Computed values

With r2SCAN+rVV10//rev-vdW-DF2, we obtain for the loss of one hydrogen atom from CH₃* to give CH₂* + H* on Ru(0001) precovered with CH₃ at 6.9 per nm² (simulation cell of 1.02 nm² in the surface plane) (remark: the same calculation in rev-vdW-DF2 missed its lab check on clean surfaces' barriers) an activation energy from the adsorbed reactant of 0.70 eV, an ETS − E(separately adsorbed products) of 0.58 eV and an ETS(covered) − ETS(clean), both relative to the gas phase of 0.84 eV.